DFT results

LAK on r2SCAN geometries gives an O atom (bonded to 1 In and 2 Ga; to 2 In and 2 Ga without the defect; 2.63 Å from the defect) at interstitial H (charge -1; as a hydroxyl; nearest metals In at 2.6 Å, In at 2.8 Å, In at 2.8 Å, In at 2.8 Å and Ga at 2.8 Å) in amorphous In-Ga mixed oxide with a molar In-to-Ga ratio of 2:1 (remark: such values missed their lab check; a learned potential made the glass; metals trap two of the electrons, and in HSE06 such forms are almost never as stable as charge +1; includes a lasting rearrangement of the glass) a ¹⁷O quadrupole coupling C_Q (eQV_zz/h) of 4.88 MHz.

DFT (r2SCAN) gives an O atom (bonded to 1 In and 3 Zn; 2.69 Å from the defect) at an O vacancy holding one H (charge -1; as H on metal; the missing O was bonded to 2 In and 2 Zn; nearest metals Zn at 2.1 Å, In at 2.2 Å, In at 2.3 Å, Zn at 2.8 Å and Zn at 3.0 Å) in amorphous In-Zn mixed oxide with a molar In-to-Zn ratio of 1:3 (remark: such values missed their lab check; a learned potential made the glass; it may ionize in a larger cell; metals trap two of the electrons, and in HSE06 such forms are almost never as stable as charge +1) a ¹⁷O quadrupole coupling C_Q (eQV_zz/h) of -1.50 MHz and an asymmetry ηQ of the quadrupole coupling tensor of 0.69.

DFT (r2SCAN) predicts that an O atom (bonded to 2 In and 1 Zn; 3.02 Å from the defect) at interstitial H (charge +1; as a hydroxyl; nearest metals Zn at 2.5 Å, In at 2.6 Å, In at 2.7 Å, In at 3.1 Å and Zn at 3.1 Å) in amorphous In-Zn mixed oxide with a molar In-to-Zn ratio of 2:1 (remark: such values missed their lab check; a learned potential made the glass; includes a lasting rearrangement of the glass) has a ¹⁷O quadrupole coupling C_Q (eQV_zz/h) of 5.69 MHz and an asymmetry ηQ of the quadrupole coupling tensor of 0.47.

DFT (r2SCAN) gives an O atom (bonded to 3 Ga; 1.98 Å from the defect) at interstitial H (charge -1; as a hydroxyl; nearest metals Zn at 2.3 Å, Ga at 2.4 Å, Zn at 2.9 Å, Ga at 2.9 Å and Ga at 3.1 Å) in amorphous Ga-Zn oxide (Ga:Zn = 2:1) (remark: such values missed their lab check; a learned potential made the glass; metals trap two of the electrons; includes a lasting rearrangement of the glass) a ¹⁷O quadrupole coupling C_Q (eQV_zz/h) of 4.54 MHz and an asymmetry ηQ of the quadrupole coupling tensor of 0.48.